Computed values

1. ScTiP2 (R-3m): MACE-MPA-0 (machine-learned potential) (remark: without LO-TO splitting) ω<sub>max</sub>(Γ) 362 cm-1
2. trigonal SrCdS<sub>2</sub>O<sub>8</sub> (P-3m1): PBEsol electron effective mass m* 0.60 m_e